DFT results

Within r²SCAN, a sheet of GeBiSbTe4 is found to have an ionization energy of 5.14 eV. Within PBEsol, a 2D slab of Sb3 Sc1 Se4 Te2 (remark: doubtful) is found to have an ionization energy of 5.59 eV. Within HSE06, a 2D slab of F1 I1 Pb1 is found to have an ionization energy of 7.21 eV. Within r²SCAN, a 2D slab of Bi1 Ge1 S4 Sb1 is found to have an ionization energy of 5.73 eV. Within r²SCAN, a 2D slab of Hf1 S1 Se1 (remark: doubtful) is found to have an ionization energy of 6.12 eV. A 2D slab of Bi1 I1 O1 (in-plane ε_xx = ε_yy = +2.25%) was studied in LDA, where its ionization energy equals 6.60 eV. A sheet of Hf4ZrSe10 (+3% biaxial strain in its plane) was studied in PBEsol, where its ionization energy equals 5.75 eV. A 2D slab of vanadium chloride VCl3 (lattice fixed to that of TiCl3) was studied in HSEsol, where its ionization energy equals 7.90 eV. A 2D slab of As2 Se3 (in-plane ε_xx = ε_yy = +1.2%) was studied in PBEsol, where its ionization energy equals 5.23 eV. A 2D slab of Ag1 As2 Bi1 Se6 (lattice fixed to that of AgP2BiSe6) was studied in PBEsol (remark: doubtful), where its ionization energy equals 5.58 eV. Within WC, a 2D slab of lead iodide PbI2 (in-plane ε_xx = ε_yy = -1%) is found to have an ionization energy of 6.25 eV. Within HSE12, a sheet of NbSe2Cl2 (+1% uniaxial strain in its plane, at right angles to a shortest lattice vector) is found to have an ionization energy of 6.11 eV.